HISS gives a neutral Ca-on-In antisite in Ca5InSi2 (Fmmm) (32-atom cell) a near-Fermi-level density of states (DOS, window half-width ≈ 0.4 eV) of 0.350 states/eV per atom. DFT-HSE06 predicts that Si replacing Al (Si_Al) (5-fold site) in La2Ag2Al3 (C2/m, monoclinic) (1 of 12 replaced) has a near-Fermi-level density of states (DOS, window half-width ≈ 0.4 eV) of 0.479 states/eV per atom. BEEF-vdW gives a neutral Ga interstitial in La2IrPt3Ga4 (P-4m2) (30-atom cell) a near-Fermi-level density of states (DOS, window half-width ≈ 0.4 eV) of 0.525 states/eV per atom. DFT (LDA) predicts that a neutral Pt vacancy defect (Vac_Pt) (site 2 of 3) in Pt5PdSe12 (C2/m, monoclinic) (36 atoms per supercell) has a near-Fermi-level density of states (DOS, window half-width ≈ 0.4 eV) of 0.252 states/eV per atom. DFT-PBEsol gives the neutral O interstitial (O_i) in Ba2InGa7 (P-4m2, tetragonal) (30 atoms per supercell) a near-Fermi-level density of states (DOS, window half-width ≈ 0.4 eV) of 0.268 states/eV per atom. r2SCAN+SOC predicts that a neutral N interstitial in Ba2Zn4InGe3 (P-4m2) (30-atom cell) has a near-Fermi-level density of states (DOS, window half-width ≈ 0.4 eV) of 0.291 states/eV per atom. DFT (LDA) predicts that Ta replacing Nb (Ta_Nb) in NbIr2Rh (P4/mmm, tetragonal) (doped with 12.5% tantalum) has a near-Fermi-level density of states (DOS, window half-width ≈ 0.4 eV) of 0.488 states/eV per atom. v2-sregTM gives Bi substituting for Ge (4-fold site) in Ba2Cu4SnGe3 (C222) (1 in 9) a near-Fermi-level density of states (DOS, window half-width ≈ 0.4 eV) of 0.512 states/eV per atom.